First-principles data

crystal	symmetry	system	experimental value	method	remark	mean electron effective mass [electron masses]
trigonal In<sub>5</sub>AlP<sub>5</sub>As	P3m1, no. 156	cell parameters taken from Ga<sub>5</sub>AlP<sub>5</sub>As	-	SCAN	-	0.37
trigonal SiP<sub>2</sub>O<sub>6</sub>F<sub>2</sub>	P-3, no. 147	+0.75% isotropic strain within the (0001) plane	-	HLE16	-	0.90
triclinic C<sub>13</sub>H<sub>12</sub>Cl<sub>2</sub>N<sub>2</sub>OZn	P-1, no. 2	at 2 GPa	-	HSE06+D3	-	4.59
orthorhombic LaTiNO<sub>2</sub>	Pmma, no. 51	-	-	mBJ	doubtful: the result may have an error that comes from the set-up or the analysis	0.71
Sr4SO3	P-43m	-	-	LDA	-	0.39
rhombohedral CaPbC<sub>2</sub>O<sub>6</sub>	R-3, no. 148	-	-	SCAN	doubtful	1.26
tetragonal Pb<sub>3</sub>SnHf<sub>2</sub>O<sub>9</sub>	P4/mmm, no. 123	at 1.5 GPa	-	r2SCAN	doubtful	0.30
rhombohedral HgMg<sub>4</sub>SSe<sub>4</sub>	R3m, no. 160	-	-	r2SCAN	-	0.18
CH4N2Se	P-421m	-	-	r²SCAN+D4	doubtful: the result may have an error that comes from the set-up or the analysis	1.85
trigonal TlNiAlF<sub>6</sub>	P312, no. 149	+3.6% isotropic strain within the (0001) plane	-	r2SCAN	-	5.58
pyrite-type GeN<sub>2</sub>	Pa-3, no. 205	-	-	MGGAC	-	0.52
monoclinic C<sub>6</sub>H<sub>4</sub>N<sub>2</sub>O<sub>4</sub>	P2<sub>1</sub>/c, no. 14	at 4.5 GPa	-	r²SCAN+D3(BJ)	-	2.15
gamma-nitrogen	-	at 1 GPa	-	MVS	-	1.15
monoclinic Se<sub>2</sub>S	P2<sub>1</sub>, no. 4	-3.6% isotropic strain within the (001) plane	-	rev-vdW-DF2	doubtful: it relaxed to a cell whose proportions differ from the given one's by over 8%	0.31
monoclinic Na<sub>4</sub>MgSi<sub>2</sub>Se<sub>6</sub>	C2, no. 5	-3% [100] uniaxial strain, lateral dimensions fixed	-	LAK	-	0.81
triclinic Al<sub>5</sub>GaN<sub>5</sub>As	P1, no. 1	+2.4% isotropic strain within the (001) plane	-	r2SCAN	-	0.25
rhombohedral MgCdSeTe	R3m, no. 160	-	-	AM05	-	0.12
monoclinic scandium dioxide (ScO<sub>2</sub>)	C2/m, no. 12	+2.4% isotropic strain within the (001) plane	-	TASK	-	1.70
orthorhombic chlorine (Cl)	Pbca, no. 61	at 8 GPa	-	r²SCAN+rVV10	-	1.03
BaZn2O3	Immm	-	-	optB88-vdW	-	0.29
tetragonal Tl<sub>2</sub>SeCl<sub>4</sub>Br<sub>2</sub>	I4/mmm, no. 139	-3% isotropic strain within the (001) plane	-	SCAN	-	0.58
CdHg3S4	P-43m	-	-	r2SCAN	doubtful: the gap is so narrow that the bands may be inverted	0.03
monoclinic TlCu<sub>7</sub>O<sub>4</sub>	C2/m, no. 12	-	-	PBEsol	-	0.15
monoclinic Rb<sub>3</sub>KCu<sub>2</sub>Sb<sub>2</sub>	Pm, no. 6	-	-	GLLB-SC	-	0.57
monoclinic Sr<sub>2</sub>Bi<sub>2</sub>O<sub>7</sub>	C2/m, no. 12	-	-	PBEsol	-	0.44
Ga2O3	Pnma	+1.5% uniaxial strain along [100]	unstrained Ga2O3 (β, C2/m): electron mass 0.28 m_e	r²SCAN+D3(BJ)	-	0.26
MgCd2Te3	Cc	-	-	PBEsol	-	0.10
gamma-magnesium hydride	Pbcn, no. 60	-	-	LDA	-	0.51
hexagonal Ba<sub>3</sub>RhC<sub>3</sub>N<sub>3</sub>	P6<sub>3</sub>/m, no. 176	+0.8% axial strain in the [11-20] direction	-	r2SCAN	-	0.72
tetragonal Li<sub>2</sub>GeCl<sub>4</sub>	I4/mmm, no. 139	cell parameters taken from Li<sub>2</sub>GeBr<sub>4</sub>	-	SCAN	-	0.30
tetragonal CdZnTe<sub>2</sub>	P-4m2, no. 115	-	-	PBEsol	-	0.07
NiAs-type barium oxide	-	at 16 GPa	BaO (phase not stated) at ambient pressure: electron mass 0.59 m_e (600 K, Hall mobility)	PBEsol	-	0.43